Calculations on CaFeSn(PO4)3 (space group R3c) with r²SCAN+U yield a phonon cut-off frequency ν_max of 1256 cm⁻¹, a highest longitudinal-optic mode frequency at the Brillouin zone centre of 1256 cm⁻¹, a phonon band center of 483 cm⁻¹, a Debye temperature from the first moment of the phonon density of states of 926 K, a maximum phonon gap of 271 cm⁻¹ and a zero-point energy correction of 89.8 meV per atom.